First-principles data

Task: estimate the HISS result for an N vacancy near the interface of Si3N4 on the polar faces of Al0.25Ga0.75N (3.9 Å into the Al0.25Ga0.75N from interface 1, the metal face, (0001), of Al0.25Ga0.75N against Si3N4, at a site bonded to 4 Ga) (remark: one site in one model; shallow levels aren't counted).
Answer: stable charge state at the VBM of Al₀.₂₅Ga₀.₇₅N 3 e and favored charge state under n-type-limit conditions, EF = EC of Al₀.₂₅Ga₀.₇₅N -1 e